First-principles data

r²SCAN+rVV10 predicts that BaAg₂S₂ [No. 164] has a magnetic moment per atom of 0.00 Bohr magnetons per atom.
r2SCAN meta-GGA predicts that FeCrO₃ [No. 161] has a magnetic moment per atom of 0.00 Bohr magnetons per atom.
r2SCAN meta-GGA gives double perovskite Ca₂ScTaO₆ a magnetic moment per atom of 0.00 Bohr magnetons per atom.
r2SCAN meta-GGA gives Er₂V₂O₇ [No. 227] (remark: 4f moments left out) a magnetic moment per atom of 0.18 Bohr magnetons per atom.
DFT-LDA predicts that Mg₃In [No. 194] has a magnetic moment per atom of 0.00 Bohr magnetons per atom.
r2SCAN meta-GGA predicts that ramsdellite MnO2 [Pnma] has a magnetic moment per atom of 0.00 Bohr magnetons per atom.
r²SCAN+U gives SrNi4O8 [R-3m] a magnetic moment per atom of 0.00 Bohr magnetons per atom.
r2SCAN meta-GGA gives Sr₃ZnTa₂O₉ [No. 164] a magnetic moment per atom of 0.00 Bohr magnetons per atom.
r2SCAN meta-GGA gives ordered Cs₀.₇₅Na₀.₂₅Pb [No. 63] a magnetic moment per atom of 0.00 Bohr magnetons per atom.
r2SCAN meta-GGA predicts that YFe₂Al [No. 194] has a magnetic moment per atom of 0.00 Bohr magnetons per atom.
r2SCAN meta-GGA predicts that Mn7Fe [Im-3m] has a magnetic moment per atom of 0.61 Bohr magnetons per atom.
r2SCAN meta-GGA gives Pd₄Se [No. 114] a magnetic moment per atom of 0.00 Bohr magnetons per atom.
r2SCAN meta-GGA predicts that Cd₂ZnTe₂Se [No. 36] has a magnetic moment per atom of 0.00 Bohr magnetons per atom.
r2SCAN meta-GGA predicts that Sr₂FeN₂ [No. 12] has a magnetic moment per atom of 0.00 Bohr magnetons per atom.
r2SCAN meta-GGA gives MgSO₄ [No. 62] a magnetic moment per atom of 0.00 Bohr magnetons per atom.
r2SCAN meta-GGA gives Ta₆Mo₅Fe [No. 71] (remark: the magnetic order is undecided) a magnetic moment per atom of 0.00 Bohr magnetons per atom.
r²SCAN+rVV10 gives PdPS [No. 60] a magnetic moment per atom of 0.00 Bohr magnetons per atom.
r2SCAN meta-GGA gives CuBe4Al [F-43m] a magnetic moment per atom of 0.00 Bohr magnetons per atom.
r2SCAN meta-GGA gives rhombohedral CdTiO₃ a magnetic moment per atom of 0.00 Bohr magnetons per atom.
r²SCAN+rVV10 predicts that BeGeAsP [No. 9] has a magnetic moment per atom of 0.00 Bohr magnetons per atom.
r2SCAN meta-GGA gives ordered Ge₀.₅Si₀.₅O₂ [No. 82] a magnetic moment per atom of 0.00 Bohr magnetons per atom.
r2SCAN meta-GGA predicts that MgIn2SnN4 [I-42m] has a magnetic moment per atom of 0.00 Bohr magnetons per atom.
r2SCAN meta-GGA predicts that Sc₃Ir₄In [No. 166] has a magnetic moment per atom of 0.00 Bohr magnetons per atom.
r²SCAN+rVV10 gives NH₄Ni(HCO₂)₃ [No. 173] a magnetic moment per atom of 0.00 Bohr magnetons per atom.
r2SCAN meta-GGA predicts that NdNb₂O₆F [No. 74] (remark: 4f moments left out) has a magnetic moment per atom of 0.00 Bohr magnetons per atom.
r2SCAN meta-GGA predicts that TiCu₃ [No. 59] has a magnetic moment per atom of 0.00 Bohr magnetons per atom.
r²SCAN+rVV10 predicts that ordered In₀.₇₅Ga₀.₂₅P [No. 215] has a magnetic moment per atom of 0.00 Bohr magnetons per atom.
r2SCAN meta-GGA gives Ta₂MoOs [No. 216] a magnetic moment per atom of 0.00 Bohr magnetons per atom.
r²SCAN+rVV10 predicts that Li₂CaSiSe₄ [No. 121] has a magnetic moment per atom of 0.00 Bohr magnetons per atom.
r2SCAN meta-GGA gives Mo₃Mn₃C [No. 227] a magnetic moment per atom of 0.41 Bohr magnetons per atom.
r²SCAN+rVV10 gives ZnTe a magnetic moment per atom of 0.00 Bohr magnetons per atom.
r2SCAN meta-GGA gives Fe₂BiO [No. 11] a magnetic moment per atom of 0.00 Bohr magnetons per atom.